DFT results

[vdW-DF3-opt2] BaCuSO (space group Pmmm), +1.5% uniaxial strain along [001], other dimensions held: DOS within ~0.2 eV of EF = 0.455 states/eV per atom, ⟨vF⟩ = 4.038 10⁵ m/s, energy difference ΔE with respect to the unstrained lattice = 0.904 meV per atom, longitudinal stress in uniaxial tension (+) or compression (−) = 1.386 GPa
[r²SCAN] tetragonal Co₄Mg₂Si₄Sr (space group I-42m, no. 121), at 5 GPa: theoretical Eg = 0.0 eV
[HSE06+D3] monoclinic C₈H₁₈N₂Se₄ (space group C2/m, no. 12): average first-shell bond length around the Se site = 1.824 Å
[r²SCAN] triclinic ordered PdTe₀.₅Se₀.₅S (space group P1, no. 1): cell parameter a = 8.189 Å, b lattice parameter = 8.192 Å, c-axis length = 10.03 Å, density ρ = 5.813 g/cc, average nearest-neighbour interatomic distance = 2.334 Å, shortest Te–neighbor distance in the first coordination shell = 2.431 Å
[MACE-MPA-0 (machine-learned potential)] ZrCoGe2 (space group P4/nmm): c44 = 88.40 GPa, Voigt-Reuss-Hill Poisson ratio ν_VRH = 0.253, longitudinal wave velocity of the polycrystalline aggregate = 5.588 km/s, polycrystalline transverse sound velocity = 3.215 km/s, Debye temperature from elastic constants = 419.9 K
[LDA] orthorhombic Al₂GeMn (space group Cmcm, no. 63), AFM, alternating (001) planes: volume per atom = 14 Å³/atom
[r²SCAN] tetragonal CCoFe₂La (space group P4/mmm, no. 123): volume per atom = 14 Å³/atom
[HSE] GaAl4N2P3 (space group R3m), +0.8% biaxial strain in the (10-10) plane: theoretical Eg = 0.3 eV